Computed values

crystal  space group  system  method  result
Sn3HfS3Se5  P3m1  +1% biaxial strain in the (0001) plane  r2SCANh  calculated band-gap energy 1.6 eV
tetragonal CrSn₂O₆  P4₂/mnm, No. 136  -0.8% uniaxial strain along [110]  v2-sregTM  net magnetization 0.2 μB/atom
rhombohedral Mg₂IrCuO₆  R3, No. 146  -  optPBE-vdW  average DOS within approximately ±0.2 eV of the Fermi level 0.679 states/eV per atom
TaRhCu4  F-43m  -  DFT-PBEsol  minimum optical phonon frequency ω_min at the Γ point (imaginary modes negative) 98.73 1/cm